Crystal; Symmetry; System; Method; Remark; Frequency at 50% cumulative lattice thermal conductivity for 100 nm grains [cm⁻¹]; Frequency at 90% cumulative lattice thermal conductivity for 100 nm grains [cm⁻¹]
InP₂S₆; R3; absolute temperature 600 K; r²SCAN+rVV10; -; 37; 66
perovskite SmTiO₃; -; absolute temperature 300 K; r²SCAN+U; -; 76; 324
HoPS₄; I4₁/acd; absolute temperature 600 K; DFT-r2SCAN; -; 33; 86
Ba₂Ag₂SbP; P6̄m2; absolute temperature 300 K; r²SCAN+rVV10; These force constants put the top of the spectrum at 240 cm⁻¹, where frozen waves give 228, so the fit is doubtful; 53; 102
MgV₅O₁₂; P1; absolute temperature 300 K; r²SCAN+U; -; 71; 293
Mn2PS6; P-31m; at 300 K; r²SCAN+rVV10; -; 128; 230
BaMgBiF; P4/nmm; at 300 K; r²SCAN+rVV10; -; 52; 192
La₃AlVSe₇; P6₃; absolute temperature 600 K; r²SCAN+rVV10; -; 37; 111
SrPdPt₂O₆; Cmmm; absolute temperature 600 K; DFT-r2SCAN; -; 106; 375
Au3AsS3; R3c; at 600 K; DFT-r2SCAN; -; 35; 121
KLuS₂; R3̄m; absolute temperature 600 K; DFT-r2SCAN; -; 68; 131
AuTe₂S; P1̄; absolute temperature 300 K; r²SCAN+rVV10; -; 30; 78
BaCa2(CO3)2F2; Cmcm; at 600 K; DFT-r2SCAN; -; 63; 380
RbNd₂CuS₄; Cmcm; absolute temperature 600 K; DFT-r2SCAN; -; 45; 104
InWO₄; Cmmm; absolute temperature 300 K; r²SCAN+U; -; 116; 257
CaPt(BO₃)₂; R3̄; absolute temperature 600 K; DFT-r2SCAN; -; 97; 210
ScMoO₄; Pbcn; absolute temperature 600 K; r²SCAN+U; -; 93; 247
Ga₂VMoO₆; C2/c; absolute temperature 300 K; r²SCAN+U; -; 86; 242
Na₂BeB₂O₅; C2/c; absolute temperature 600 K; DFT-r2SCAN; -; 104; 682
Ca₃GeO₄Cl₂; Pnma; absolute temperature 300 K; DFT-r2SCAN; -; 64; 285
In₂AlN₃; Cmc2₁; absolute temperature 600 K; DFT-r2SCAN; -; 93; 169
ZnInAlTe₄; I4̄; absolute temperature 600 K; r²SCAN+rVV10; -; 35; 64
RhTaO₄; I4₁md; absolute temperature 600 K; DFT-r2SCAN; -; 107; 269
BaMnAsO₆; P312; absolute temperature 600 K; r²SCAN+U; -; 66; 192
NaCrSi2O6; C2/c; at 600 K; r²SCAN+U; -; 112; 488
Na₂SnTeO₆; P2₁/c; absolute temperature 300 K; DFT-r2SCAN; -; 97; 268
β-Zr₂O(PO₄)₂; -; absolute temperature 300 K; DFT-r2SCAN; -; 93; 253
CsPaOS2; P21/m; at 300 K; r²SCAN+rVV10; -; 42; 223
Ca₂MoO₅; C2; absolute temperature 600 K; DFT-r2SCAN; -; 76; 607
LaAlIrO₆; P3̄1c; absolute temperature 300 K; DFT-r2SCAN; -; 73; 219
In₂S₃; Cmc2₁; absolute temperature 600 K; r²SCAN+rVV10; -; 43; 98
InAl(BO₃)₂; R3̄; absolute temperature 300 K; DFT-r2SCAN; -; 129; 353